ordered TaPtSi0.5Ge0.5 (Pmn21, orthorhombic) was studied in r2SCAN meta-GGA, where its N(E) within ~0.4 eV of E_F equals 0.494 states/eV per atom and its energy of mixing ΔE_mix (reference states: TaPtSi and TaPtGe, both in space group Pnma) equals 2.630 meV/atom. Within HSE06 hybrid DFT, a neutral Si self-interstitial in ordered Sn0.25Ge0.5625Si0.1875 (P1, triclinic) (32-atom supercell, referenced to the pure elements) (remark: doubtful: it includes the strain energy of another functional's geometry) is found to have an E_form of 2.75 eV. Mg5ZnS5Se (R3, rhombohedral) was studied in r2SCAN meta-GGA, where its harmonic mean of the directional hole effective masses equals 0.721 m_e and its energy of mixing ΔE_mix (reference states: Zn6S5Se and Mg6S5Se, both in space group R3) equals 10.94 meV/atom. the ilmenite-type NiTiO3 (11-20) surface (d_slab = 7.5 Å) was studied in HISS (remark: not the ground state), where its ionization potential equals 8.21 eV. ordered Hg0.5Zn0.5Se (Cm, monoclinic) was studied in r2SCAN meta-GGA, where its electron effective mass equals 0.04 m_e. Within HSE06 hybrid DFT, LaYO2Te (I4mm, tetragonal) is found to have a theoretical E_g of 2.27 eV. Within r2SCAN meta-GGA, the BaAg2In2 (100) surface (P4/nmm, tetragonal) (d_slab = 9.5 Å) (remark: doubtful: the cells may differ in a second way, such as a distortion that only some of them made, so their differences needn't come from the stated change) is found to have an E_vac − E_F of 3.48 eV. Within rVV10, a substitutional As impurity at the Se site (site 1 of 3) in ordered GaSe0.375S0.625 (P1, triclinic) (1 out of 6) (remark: doubtful) is found to have a ΔE_sub of 1.58 eV. A neutral In self-interstitial in InGa3Al2P6 (C2, monoclinic) (simulation box of 36 atoms) was studied in BEEF-vdW, where its theoretical largest gap near E_F equals 1.069 eV and its theoretical energy separation between the highest filled and lowest empty states equals 0.000 eV. Nb3Ni5Sb5 (C2, monoclinic) was studied in HSE06 hybrid DFT, where its theoretical largest gap near E_F equals 0.708 eV and its theoretical energy separation between the highest filled and lowest empty states equals 0.708 eV. A neutral C interstitial in Zr5N5O2 (C2/m) (36-atom cell, from the pure elements) was studied in r2SCAN+SOC, where its E_form equals 2.75 eV. the AgBGeO4 (100) surface (I-4, tetragonal) (d_slab = 4.9 Å) was studied in LAK, where its ionization potential equals 5.62 eV.